LDA gives the point defect Se_{I} (next to 6 Na) in ordered K0.25Na0.75I (#221) (1 in every 16 substituted) a total spin moment per cell of 0.997 μB and a maximum spin magnetic moment on a single atom of 0.383 μB. r2SCAN predicts that Cl substituting for O (4-fold site) in H2FeSO5 (C2/c) (1 in 20) has a total spin moment per cell of 15 μB and a maximum spin magnetic moment on a single atom of 3.495 μB. r²SCAN+rVV10 gives the point defect V_{As}× in zircon-type LuAsO4 (48 atoms/cell) a total spin moment per cell of 1 μB and a maximum spin magnetic moment on a single atom of 0.293 μB. r2SCAN predicts that Sb substituting for S in NbSeSBr2 (C2/m) (1 in 6) has a total spin moment per cell of 0.999 μB and a maximum spin magnetic moment on a single atom of 0.437 μB. PW91 predicts that the point defect N_{O} (site 2 of 2) in ordered Ge0.5Si0.5O2 (#20) (doped with 6.25% nitrogen) has a total spin moment per cell of 1 μB and a maximum spin magnetic moment on a single atom of 0.758 μB. PBEsol predicts that B substituting for Si in Mg2SnSiO6 (R3) (1 in 4) has a total spin moment per cell of 0.999 μB and a maximum spin magnetic moment on a single atom of 0.202 μB. LDA gives the point defect V_{Al}× (site 4 of 4) in Al4N3P (#6) (biaxially strained by +1.5% in the (001) plane (ordered-cell indices), supercell of 32 atoms) a total spin moment per cell of 0.990 μB and a maximum spin magnetic moment on a single atom of 0.126 μB. r2SCAN predicts that the point defect Ta_{Zr} in vacancy-ordered double perovskite Cs2ZrI6 (1 in every 4 substituted) has a total spin moment per cell of 1.002 μB and a maximum spin magnetic moment on a single atom of 0.732 μB.